| crystal | space group | system | theory | E$_{surf}$ [J/m²] |
|---|---|---|---|---|
| Co$_2$AgCu | Cm | (010) surface, 5.2 Å thick film | GGA-PBEsol | 1.87 |
| TiNiAl$_2$ | I4/mmm | (100) surface, 6.5 Å thick film | GGA-PBE | 1.29 |